With HSE06, we obtain for a Si-on-In substitution next to a N-on-O substitution in c-In₂O₃ (charge +3, spin 1/2, on the In site with 6 O at a mean 2.19 Å, about C1 symmetry, nucleus: In with 6 O at 2.11 to 2.35 Å, 3.22 Å from the atom with the most spin) a quadrupolar coupling constant C_Q of ¹¹⁵In of 234 MHz, an EFG asymmetry parameter η of 0.28, a net spin within the atom's Voronoi cell of 0.006 electrons, a net s-electron spin within the atom's projector augmented-wave sphere of 0.002 electrons, a p-projected spin magnetization within the atom's PAW sphere of 0.003 electrons and a d-orbital spin population in the atom's PAW sphere of 0.002 electrons.